Simulation summary

We ran HSE06@PBE on the (100) surface plane of Cd2ZnS2Se (I-4m2) (6.1 Å thick film) and found that its ionization energy is 6.2 eV.

We ran PBE on ordered Mg0.5Zn0.5O (R-3m) and found that its volume per atom is 10 Å³ per atom.

When Co2NiSi6 (Immm) is calculated with PBE, the density of electronic states g(E) within roughly 0.2 eV on either side of the Fermi level is 0.246 states/eV per atom.

When the (010) surface plane of ordered Cd0.75Zn0.25O (C2/m) (4.9 Å thick film) is calculated with r2SCAN0+D4 (remark: doubtful: the step to a band edge, which was taken from another method's bands, may not hold here), the electron affinity (EA) is 4.3 eV.

When ordered HfMo0.5W0.5O5 (Pm) is calculated with r2SCAN, the largest normal-mode wavenumber at the simulation cell's Brillouin-zone center is 1036 1/cm.

When TiSiO4 (P2) is calculated with PBEsol, the average bond length from Ti to its 4 closest atoms is 1.804 Å.

When V_Cd[0] (next to 3 S and 1 Te) in Cd3SSeTe (P3m1) (vs. pure elements, 36 atoms/cell) is calculated with vdW-DF (remark: doubtful: it includes the strain energy of another functional's geometry), the formation energy is 2.6 eV.

When the (11-20) surface plane of lanthanum yttrium oxide LaYO3 (P3m1) (3.8 Å thick film) is calculated with HSE06@PBE, the electron affinity (EA) is 1.3 eV.

When the (10-10) surface plane of palladium silicide Pd2Si (P-62m) (22.4 Å thick film) is calculated with PBEsol, the mean nearest-neighbour distance is 2.434 Å, the slab thickness d between the centres of the outermost atoms is 20.84 Å and the minimum atomic pair distance r_min is 2.355 Å.

When the (110) surface of IrNiCuAl3 (P4mm) (6.3 Å film) is calculated with PBE, the γ_surf is 1.5 J/m^2.

When Cu_Co in half-Heusler MnCoSb (1/8 substitution) is calculated with PBEsol (remark: doubtful: it includes the strain energy of another functional's geometry), the substitution energy E_sub is 0.4 eV.

When a (111) film of NiSi2 (about 9 Å thick, with Cu for the outermost Si) is calculated with PBEsol, the work function Φ is 4.4 eV.

We ran LDA on Bi substituting for Nb in NbP2O7 (Pa-3) (1 in 4) (remark: doubtful: it includes the strain energy of another functional's geometry) and found that its substitution energy E_sub is 2.2 eV.

We ran PBEsol on a neutral H interstitial in SnSiO4 (C2221) (24-atom cell) and found that its total spin moment m_s of the cell is 1 μ_B and its maximum local spin moment is 0.776 μ_B.

We ran PBE on the (111) surface of δ-TiH2 (Fm-3m) (12.8 Å film) and found that its density of electronic states g(E) within roughly 0.2 eV on either side of the Fermi level is 0.720 states/eV per atom.

When Li2TaNbO6 (R-3) is calculated with PBEsol (remark: doubtful: it includes the strain energy of another functional's geometry), the E_f is -2.7 eV per atom.

We ran PBEsol on the (010) surface of TiNbSi2 (Cmmm) (9.0 Å film) and found that its γ_surf is 1.5 J/m^2.

We ran PET-OMAD-S (machine-learned potential) on ordered Ta0.5Nb0.5 (Cmmm) and found that its E_f is 0.0 eV per atom.

We ran r2SCAN on Zr_Nb in rhombohedral perovskite KNbO3 (1/7 substitution) (remark: doubtful) and found that its substitution energy E_sub is 0.5 eV.

When Mg2Zn2STe3 (Cm) is calculated with PBEsol, the bulk modulus B is 47 GPa.

When the (010) surface plane of tantalum oxide Ta2O5 (Cmmm) (6.4 Å thick film) is calculated with LDA, the γ_surf is 0.9 J/m^2.

We ran r2SCAN on the (001) surface plane of tetragonal BaO2 (10.3 Å thick film) and found that its computed bandgap is 2.8 eV.

When the (100) surface plane of K-Hg compound KHg2 (Imma) (10.2 Å thick film) is calculated with PBEsol, the work function Φ is 3.0 eV.

When the (110) surface plane of ordered Ta0.25Nb0.75 (Fm-3m) (9.4 Å thick film) is calculated with WC (remark: doubtful: it includes the strain energy of another functional's geometry), the γ_surf is 2.4 J/m^2.

When H_i[0] in ordered Hf0.5Zr0.5N (P-1) (vs. pure elements, 32 atoms/cell) is calculated with PBE, the formation energy is 1.4 eV.

When ordered Sn0.1Ge0.7Si0.2 (Cm) is calculated with PBE, the density of electronic states g(E) within roughly 0.4 eV on either side of the Fermi level is 0.061 states/eV per atom.

When ScGaInAlO6 (Cm) is calculated with r2SCAN (remark: doubtful: it includes the strain energy of another functional's geometry), the energy of mixing ΔE_mix (reference states: Sc2InAlO6 and Ga2InAlO6, both in space group Cm) is -48.80 meV per atom.

When a (001)-cut slab of niobium carbide NbC (~9 Å thick, outermost Nb replaced by Hf) is calculated with PBE, the density of electronic states g(E) within roughly 0.2 eV on either side of the Fermi level is 0.277 states/eV per atom.

When the (10-10) surface plane of wurtzite AlN (P63mc) (5.4 Å thick film) is calculated with LDA, the ionization energy is 6.0 eV. In the lab, AlN (P63mc) shows an ionisation energy of 9.5 eV (air-exposed epitaxial film, unchanged after sputter and anneal, synchrotron ARUPS).

We ran PBE on Zn6SSe5 (Cm) (remark: doubtful) and found that its one-third of the trace of the high-frequency dielectric tensor is 7.139 and its n_avg (long-wavelength limit, mean over directions) is 2.672.

When Cu_i[0] in alpha-Ge3N4 (supercell of 28 atoms, under nitrogen-rich conditions) is calculated with MACE-MPA-0 (machine-learned potential), the formation energy is 1.9 eV.

When the Ru-Fe-Ni compound RuFe2Ni (P4/mmm) is calculated with MACE-MPA-0 (machine-learned potential), the volume per atom is 12 Å³ per atom.